First-principles data

| Crystal | Symmetry | Case | Theory | Result |
|---|---|---|---|---|
| Fe2 Ni5 Pd4 Pt1 | Pm | - | DFT (PBEsol) | d_min(Pd–first shell) 2.541 Å; longest Pd–neighbour distance in the first coordination sphere 2.787 Å |
| Ag1 H3 K1 | I4/mmm | - | WC | cell volume per atom 12.5 Å³ per atom |
| Nb3 S5 Se3 Sn1 | P3m1 | at 1 GPa | hybrid DFT (HSE06) | average DOS within approximately ±0.4 eV of the Fermi level 0.381 states/eV per atom |
| Rb4ZrTiAs4 | I222 | on the lattice of Rb4ZrTiSb4 | hybrid DFT (HSE06) | calculated energy band gap 1.16 eV |